DFT results

crystal; space group; system; method; remark; result
TiCl4 on a (2×2)-O overlayer at fcc hollows on Pt(111), θ_O = 1/4 ML; -; molecular adsorbate, areal density 0.94 nm⁻²; rev-vdW-DF2; "not checked against measurements; a bond of the surface opens"; adsorption energy, defined as E(adsorbate/surface) − E(surface) − E(free adsorbate) -1.81 eV
wurtzite GaN; P63mc; interstitial Fe, charge +2, spin 2, about Cs symmetry, nucleus: Ga with 4 N at 1.89 to 2.06 Å and 1 Fe at 2.52 Å, 2.52 Å from the atom with the most spin, mean of 2 alike; PBEsol on HSE06 geometries; the isotropic part lacks core polarization; "isotropic hf interaction constant a of ⁶⁹Ga -4.65 MHz; dipolar hyperfine coupling T(⁶⁹Ga) (A∥ = A_iso + 2T) 0.97 MHz"
H at the Ir(111)/TaN(0001) coincidence interface with N-terminated WC-type TaN; -; 1 solute per 1.02 nm², 16:13 surface unit cell match, twist angle 13.9°, TaN strain 2.7% and 2.7%; DFT (r2SCAN); "not checked against measurements; an idealized interface, with no sites tried inside the TaN; the fracture surfaces are metastable"; free surface segregation energy, bulk Ir interstitial site → Ir fracture surface (negative when surface-bound) -1.86 eV
4H-silicon carbide; -; Cu interstitial defect (Cu_i), 4H phase, in the +1 charge state; PBEsol (partly with r2SCAN force constants) + T-matrix; "not checked against measurements; the defect's scattering is probably a little low; a weak resonance can come from the cell's size; from a small supercell, whose images affect the defect strongly"; phonon-scattering resonance frequency f_res 4.7 THz
CaCo2Si2; I4/mmm; (100) top surface, current in that plane and perpendicular to [010], single crystal with fully diffuse surfaces; r2SCAN + a Boltzmann size-effect model; "not checked against measurements; its bulk resistivity comes from a calculation that missed its lab check"; "295 K resistivity of a 5 nm-thick film 16.9 μΩ cm; 295 K resistivity of a 10 nm-thick film 13.0 μΩ cm; 295 K resistivity of a 20 nm-thick film 10.6 μΩ cm"
reaction Ti(N(CH3)2)2(NH)* → Ti(HN(CH3)2)(N(CH3)2)N* on N/Ti-terminated TiN(100); -; -; harmonic transition-state theory on optB88-vdW//rev-vdW-DF2; the same calculation in rev-vdW-DF2 missed its lab check on barriers; "log10 k_fwd (s⁻¹) at 200 °C -5.9; log10 k_fwd (s⁻¹) at 300 °C -2.6; log10 k_fwd (s⁻¹) at 400 °C -0.2; log10 of the reverse rate constant in s⁻¹ at 300 °C 6.7"
shorted FeCAP made of (111)-oriented Pca21 HfO2 and Ru(0001) electrodes; -; 6 cation planes thick, hcp Ru strained to fit the film, abrupt single-domain model, polarization counted from cubic fluorite, polarized from bottom to top, with one O vacancy in the outermost layer at the bottom interface, one per 45 Å², neutral cell; PBEsol with a finer k-mesh on r2SCAN+rVV10 geometries; not checked against measurements; defect formation energy of the vacancy (chemical potential from O2 at 0 K, no correction applied) 3.52 eV
aqueous cleavage of the Si-O bond of SiH-O at a corner of the cage Si4O6, whose other corners bear H (a cluster model of hydrogen silsesquioxane) by acid hydrolysis with H3O⁺; -; plus 3 explicit H2O, etchant conc. 1 M, proceeding associatively; B3LYP-D4/C-PCM; "this method missed its lab check; probably too high, as the hydronium must stay beside the bond"; ΔG at 25 °C from the lower to the upper of the two points defining the ωB97M-V barrier 59.0 kJ mol⁻¹
low-density a-InGaZnO4 model with ρ = 5.53 g·cm⁻³; -; "In atom (bonded to 6 O; 3.18 Å from the defect) at an O vacancy holding two H (charge 0; as two H on metals; the missing O was bonded to 2 In and 1 Zn; nearest metals In at 2.0 Å, Zn at 2.1 Å, In at 2.1 Å, Zn at 3.6 Å and Zn at 3.6 Å)"; DFT (r2SCAN); "not checked against measurements; a learned potential made the glass; with the core hole its sign may differ"; "ΔEB(In 1s, initial state) with respect to the pristine-film In average 0.41 eV; initial-state ΔBE(In 1s) vs. the same atom without the defect 0.07 eV"
CoSi(100) slab with one Pt atom substituted at the Co site 3.0 Å below its Co/Si-terminated surface; -; -; BEEF-vdW on rescaled rev-vdW-DF2 geometries; the same calculation in rev-vdW-DF2 missed its lab check on pure metals; impurity segregation energy, E(this site) − E(same site type 4.3 Å deep) -0.12 eV
fcc Rh(111) / one sheet of graphene / fcc Rh(111) junction; -; listed from the bottom up, matched at 13:16:13 surface cells, strained by up to 0.8%, each crystal's close-packed rows turned from the last one's by 14° then 14°, the two leads aligned, taking the sheet's zigzag rows; r2SCAN + Landauer transport; "this method missed its lab check on sharp joins of pure metals; an idealized interface; a layer is distorted or partly rebuilt"; "Sharvin-corrected specific resistance 1.55 fΩ m²; electron reflection coefficient R (mean) 77.3 %; G/A (Landauer) 0.5005 ×10¹⁵ S/m²"
tungsten; Im-3m; one iodine atom captured by a single vacancy, equilibrated vacancies, P_HI = P_H2 = 1 bar, provided no compound phase forms; RPBE on rescaled r2SCAN geometries; not checked against measurements; "log10 of the iodine solubility (atoms per host atom) at 100 °C -76.6; log10 of the iodine solubility (atoms per host atom) at 400 °C -44.8; log10 of the iodine solubility (atoms per host atom) at 800 °C -30.0"